Computed values

r2SCAN shifted to the HSE06 gap gives cubic WCaSr2O6 a long-wavelength refractive index of 2.00, an electronic dielectric constant of 4.02, an index of refraction at 589 nm of 2.06, an Abbe number of 27, a threshold energy for direct absorption of 1 per micrometer of 4.70 eV and a calculated offset of the absorption onset above the band gap of 0.42 eV. r2SCAN shifted to the HSE06 gap predicts that RbK2CmV2O8 in P-3m1 has a long-wavelength refractive index of 1.84, an electronic dielectric constant of 3.38, an index of refraction at 589 nm of 1.88, a long-wavelength birefringence of 0.051, a birefringence Δn at 589 nm of 0.051 and an Abbe number of 29. r2SCAN shifted to the HSE06 gap predicts that CoPTe in Pca2_1, no. 29 has a long-wavelength refractive index of 4.49, an electronic dielectric constant of 20.2, an index of refraction at 589 nm of 5.94, a long-wavelength birefringence of 0.204, a birefringence Δn at 589 nm of 0.330 and a threshold energy for direct absorption of 1 per micrometer of 1.43 eV. r2SCAN+rVV10 shifted to the HSE06 gap gives GaAg2SbSe4 in I-4, no. 82 a long-wavelength refractive index of 3.04, an electronic dielectric constant of 9.25, an index of refraction at 589 nm of 3.11, a long-wavelength birefringence of 0.042, a birefringence Δn at 589 nm of 0.266 and a threshold energy for direct absorption of 1 per micrometer of 1.76 eV. r2SCAN shifted to the HSE06 gap predicts that Pd2RuF8 in C2/m has a long-wavelength refractive index of 2.00, an electronic dielectric constant of 3.99, an index of refraction at 589 nm of 2.16, a long-wavelength birefringence of 0.150, a birefringence Δn at 589 nm of 0.277 and a threshold energy for direct absorption of 1 per micrometer of 2.84 eV. r2SCAN shifted to the HSE06 gap gives AcLiOBr2 in P4/nmm, no. 129 a long-wavelength refractive index of 1.89, an electronic dielectric constant of 3.59, an index of refraction at 589 nm of 1.93, a long-wavelength birefringence of 0.022, a birefringence Δn at 589 nm of 0.023 and an Abbe number of 39. r2SCAN shifted to the HSE06 gap predicts that Be2CuCsF8 in R-3, no. 148 has a long-wavelength refractive index of 1.54, an electronic dielectric constant of 2.38, an index of refraction at 589 nm of 1.60, a long-wavelength birefringence of 0.029, a birefringence Δn at 589 nm of 0.045 and an Abbe number of 9.6. r2SCAN+rVV10 shifted to the HSE06 gap predicts that C23H13NO2 in P2_1/m, no. 11 has a long-wavelength refractive index of 1.97, an electronic dielectric constant of 3.89, an index of refraction at 589 nm of 2.14, a long-wavelength birefringence of 0.495, a birefringence Δn at 589 nm of 0.706 and a threshold energy for direct absorption of 1 per micrometer of 2.37 eV.